DFT results

compound & space group & theory & result & experiment \\
\hline
Hf4O11Y2 & C2, No. 5 & DFT-PBE & density 8.44 g/cm³; energy above competing phases 43 meV/atom; cohesive energy 7.50 eV/atom & - \\
Y5Si3 & P63/mcm & DFT-PBE & density 4.45 g/cm³; energy above competing phases -43 meV/atom; cohesive energy 5.06 eV/atom; states at Fermi level 0.58 per eV per atom & density = 4.5 g/cm³ (D8_8) \\
BiMgO2Cl & P4mm & r2SCAN+rVV10 & density 5.62 g/cm³; energy above competing phases 57 meV/atom; cohesive energy 4.33 eV/atom & - \\
Cs2Cd6Te7 & P-3 & r2SCAN+rVV10 & density 5.84 g/cm³; energy above competing phases 35 meV/atom; cohesive energy 2.50 eV/atom & - \\
Y2SnSe5 & Pbam & r2SCAN+rVV10 & density 6.03 g/cm³; energy above competing phases 22 meV/atom; cohesive energy 4.72 eV/atom; states at Fermi level 0.02 per eV per atom & - \\
CsNaSnSe3 & Cmcm & r2SCAN+rVV10 & density 4.38 g/cm³; energy above competing phases 31 meV/atom; cohesive energy 3.25 eV/atom & - \\
BaGa2Ge2O8 & P21/c, No. 14 & r2SCAN+rVV10 & density 4.54 g/cm³; energy above competing phases 12 meV/atom; cohesive energy 5.26 eV/atom & - \\
double perovskite Ba2MnMoO6 & Fm-3m, No. 225 & r2SCAN+U+rVV10 & density 6.35 g/cm³; energy above competing phases -40 meV/atom & - \\
MgPdGa2 & Cmcm & DFT-r2SCAN & density 6.62 g/cm³; cohesive energy 3.35 eV/atom; states at Fermi level 0.28 per eV per atom & - \\
Sc3ReC4 & Immm & DFT-r2SCAN & density 6.59 g/cm³; cohesive energy 6.79 eV/atom; states at Fermi level 0.17 per eV per atom & - \\
ordered CoTe0.5Se1.5 & Pc, No. 7 & DFT-r2SCAN & density 7.16 g/cm³; energy above competing phases 17 meV/atom; cohesive energy 3.49 eV/atom; states at Fermi level 0.27 per eV per atom & - \\
AgPd2Sn6 & Immm, No. 71 & DFT-r2SCAN & density 8.08 g/cm³; energy above competing phases 51 meV/atom; cohesive energy 3.58 eV/atom; states at Fermi level 0.38 per eV per atom & - \\
IrLaSSe2 & Pnma, No. 62 & r2SCAN+rVV10 & density 8.19 g/cm³; energy above competing phases 35 meV/atom; cohesive energy 5.46 eV/atom & - \\
silica sodalite (SiO2) & Im-3m & DFT-r2SCAN & density 1.68 g/cm³; cohesive energy 6.45 eV/atom & SiO2 (amorphous, fused quartz): density = 2200 kg/m³ (298 K); SiO2 (α): cohesive energy = 1851 kJ/mol (0 K, from formation enthalpies) \\
double perovskite Ba2NbO6Sc & - & DFT-PBE & density 5.94 g/cm³; energy above competing phases -64 meV/atom; cohesive energy 6.48 eV/atom & - \\
Cl2H2O & Cm, No. 8 & rev-vdW-DF2 & density 1.87 g/cm³; energy above competing phases 52 meV/atom & - \\
AgF6Pd2 & P42/mnm, No. 136 & DFT-r2SCAN & density 5.65 g/cm³; cohesive energy 3.20 eV/atom; states at Fermi level 0.216 per eV per atom & - \\
Ni3O6Sr & Cmcm, No. 63 & r2SCAN+rVV10 & density 4.97 g/cm³; energy above competing phases 17 meV/atom; cohesive energy 4.93 eV/atom & - \\
F3K & R-3m, No. 166 & DFT-r2SCAN & density 1.87 g/cm³; cohesive energy 2.39 eV/atom & - \\
Heusler Cu2ErIn & - & DFT-r2SCAN & density 9.73 g/cm³; energy above competing phases 31 meV/atom; states at Fermi level 0.32 per eV per atom & - \\
LiScSiO4 & Pnma & DFT-r2SCAN & density 3.20 g/cm³; energy above competing phases -15 meV/atom; cohesive energy 6.30 eV/atom & - \\
BrCsHgI2 & Pbam, No. 55 & r2SCAN+rVV10 & density 5.44 g/cm³; energy above competing phases 31 meV/atom; cohesive energy 2.18 eV/atom & - \\
La2LiO6Ru & P21/c, No. 14 & DFT-r2SCAN & density 6.51 g/cm³; energy above competing phases -51 meV/atom; cohesive energy 5.99 eV/atom & - \\
K2O6RuTa & P63/mmc, No. 194 & DFT-r2SCAN & density 5.86 g/cm³; cohesive energy 5.47 eV/atom & - \\